First-principles data

crystal, symmetry, system, method, lowest optical phonon at the zone centre (negative if imaginary) [cm⁻¹]
Ba4Hg, "I4/m, #87", lattice fixed to that of Ba4Zn, PET-OMat-S (machine-learned potential), 40.79
Mo8Al3B, P422, -, MACE-MPA-0 (machine-learned potential), 94.68
Co2C, Pnnm, -, r2SCAN, 137.9
Gd3YO, Pm-3m, at 0.5 GPa, HSE06, 91.24
BiGaO3, "R-3, #148", -, HSE06+D3(BJ), 107.1
CrB-type YSi, Cmcm, -, HSE06, 154.6
Fe2AlGe, "Fm-3m, #225", -, PBEsol, 224.8
HfPd5, "Cmmm, #65", lattice fixed to that of VPd5, SevenNet-l3i5 (machine-learned potential), 119.2
Ca2PtAu, "P4/mmm, #123", -, HSE06, 56.66
YClBr2, "C2/m, #12", (001) in-plane biaxial strain of +0.75%, HSE06+D3, 38.82
Cu3In, "I4/mmm, #139", lattice fixed to that of Cu3Al, HSE12, 132.5
PdNi2Zn, "P4/mmm, #123", -, PBEsol, 139.8